Calculated properties

formula, case, method, remark, adsorption energy (negative if bound) [eV]
NH₂ on an a-SiO₂ slab with surface densities of 2.1 trimethylsiloxy and 2.1 OH per nm², "molecular adsorption, coverage 0.69 nm⁻²", rev-vdW-DF2//r2SCAN+rVV10, "not checked against measurements; distant slab atoms move, so it may depend on the cell's size; one small patch, and a learned potential made the glass; the surface is metastable, as it has a lower form; at best metastable, as a reacted form is lower in r2SCAN+rVV10", -0.58